DFT results

Q: What does SevenNet-0 (machine-learned potential) give for BaSrTi₂O₆ in Fm3̄m (remark: doubtful: the cell and its end members may not have kept one structure)?
A: The mixing enthalpy with respect to Pm3̄m SrTiO₃ and Pm3̄m BaTiO₃ is 7.838 meV per atom.